Calculated properties

PBEsol run on cubic ReSTe (F-43m, No. 216), (001) surface plane, slab thickness = 15.0 Å finished: work function = 4.76 eV
PET-OMat-S (machine-learned potential) run on orthorhombic La-Pb compound La3Pb7 (Cmmm, No. 65) finished: volume = 31.2 Å³ per atom
PW91 run on tetragonal HfGeSi4N8 (I-4, No. 82) (remark: doubtful) finished: hole mass (harmonic mean over directions) = 2.221 m_e
PBEsol run on orthorhombic Ti2CN (Pmmn, No. 59), (001) surface plane, slab thickness = 18.1 Å finished: mean distance to the nearest neighbour = 2.083 Å, distance between the film's outermost nuclei = 16.53 Å, shortest distance between two atoms = 1.992 Å